Computed values

Y2ScAlO6 (space group No. 187) (pressurized to 3 GPa) was studied in PBEsol0, where its calculated electronic band gap equals 5.59 eV.
Within HSE06@PBE, ordered In0.5Ga0.5Se (space group No. 160) (remark: doubtful: the step to a band edge, which was taken from another method's bands, may not hold here) is found to have a calculated electronic band gap of 0.74 eV.
Within DFT-PBE, ZnGeN2 (space group No. 160) (-2% [0001] uniaxial strain) is found to have a calculated electronic band gap of 0.00 eV. In the lab, unstrained ZnGeN2 (orthorhombic, Pna21) shows a band gap of 3.3 eV.
cubic perovskite MgSnO3 (pressurized to 10 GPa) was studied in GW (G0W0@PBE), where its calculated electronic band gap equals 2.71 eV. In the lab, MgSnO3 (phase not stated) shows an optical gap of 3.38 eV (film, direct allowed, spray-deposited from 1:1 Mg:Sn solution, annealed at 500 C, Tauc plot).